TiSi2N4 in Pbca was studied in r2SCAN, where its density equals 3.63 g/cm³ and its cohesive energy equals 5.99 eV/atom.
trigonal BaCo2GeO6 in P-31m (ISPIN = 1) was studied in r²SCAN+U, where its calculated least direct gap equals 3.45 eV.
Pd6Sn2Ge in P-6 was studied in r2SCAN, where its shear modulus equals 38 GPa and its Young's modulus equals 106 GPa.
Within r²SCAN+U, orthorhombic Co2Mn3O8 in Pmn21 is found to have a largest atomic moment of 2.58 μB, a magnetisation of 0.27 T and a lead of parallel spins over the best other order of -43 meV per magnetic atom.